Computed values

Q: What does r2SCAN give for LaCu2 in P6/mmm?
A: The ab-plane electron-phonon resistivity at 300 K is 16.85 μΩ·cm, the phonon-induced electrical resistivity in the c direction at 300 K is 28.17 μΩ·cm, the electron-phonon coupling strength λ is 0.458 and the electronic mean free path at T = 300 K is 6.207 nm.

Task: estimate the PBE result for HfNbC2 in P4/mmm (remark: doubtful: it includes the strain energy of another functional's geometry).
Answer: E_mix (ref. HfC and NbC, both Fm-3m) 4.597 meV per atom

In experiments on BaO (Fm-3m), the shear modulus is 36 GPa (298 K), the C11 is 125.7 GPa (single crystal, 293 K, ultrasonic), the C12 is 48.1 GPa (single crystal, 293 K, ultrasonic) and the C44 is 34.4 GPa (cubic, single crystal, 298 K).
Task: estimate the PBEsol result for rock-salt BaO in Fm-3m.
Answer: VRH shear modulus G 37.63 GPa, isotropic Young's modulus in the Voigt–Reuss–Hill (VRH) scheme 97.24 GPa, C11 136.0 GPa, C12 49.02 GPa and C44 34.16 GPa

Task: estimate the LDA result for ZrTiC in R3m.
Answer: electronic density of states near the Fermi level (within about 0.2 eV) 0.508 states/eV per atom and ⟨vF⟩ 3.368 10⁵ m/s

Task: estimate the r2SCAN result for TiWAlC in P6₃mc.
Answer: formation energy from the elements -0.53 eV atom⁻¹

Q: What does PBEsol give for thallium bismuth sulfide in R-3m (pressure: 6 GPa)?
A: The VRH shear modulus G is 29.77 GPa, the isotropic Young's modulus in the Voigt–Reuss–Hill (VRH) scheme is 78.59 GPa, the C11 is 118.4 GPa, the C12 is 42.48 GPa, the C13 is 62.02 GPa and the C33 is 86.53 GPa.

Q: What does LDA give for half-Heusler MgPtSb in F-43m?
A: The electronic density of states near the Fermi level (within about 0.2 eV) is 0.406 states/eV per atom and the ⟨vF⟩ is 8.134 10⁵ m/s.

Q: What does r2SCAN give for Ru₂CuAl in I-4m2?
A: The electronic density of states near the Fermi level (within about 0.2 eV) is 0.894 states/eV per atom, the ⟨vF⟩ is 2.725 10⁵ m/s, the VRH shear modulus G is 67.82 GPa, the isotropic Young's modulus in the Voigt–Reuss–Hill (VRH) scheme is 184.9 GPa, the C11 is 278.0 GPa and the C12 is 176.3 GPa.